| Compound | System | Method | Remark | Result |
|---|---|---|---|---|
| zinc substituting for aluminum near the interface of amorphous Al$_2$O$_3$ on amorphous InGaZn$_4$O$_7$ | at a depth of 0.1 Å in amorphous Al$_2$O$_3$ from interface 2, 4-fold coordinated by O | DFT-HSE06 | one site in one model; the glass itself may hold the carrier; this method missed its lab check; includes rebonding | vertical level above valence band of amorphous InGaZn4O7 (charge 0 to -1) 2.26 eV; relaxation energy after the vertical transition (charge 0 to -1) 1.43 eV; mass-weighted displacement ΔQ between the charge states (0/-1) 3.8 amu^½ Å |
| magnesium substituting for hafnium near the interface of amorphous HfO$_2$ on amorphous InGaZn$_4$O$_7$ | at a depth of 0.7 Å in amorphous HfO$_2$ from interface 1, 5-fold coordinated by O | DFT-HSE06 | one site in one model; a metastable level; involves a charge at which the stack's own anions bond to each other; this method missed its lab check; includes rebonding | vertical level above valence band of amorphous InGaZn4O7 (charge +1 to 0) 3.13 eV; relaxation energy after the vertical transition (charge +1 to 0) 1.90 eV; mass-weighted displacement ΔQ between the charge states (+1/0) 17.9 amu^½ Å |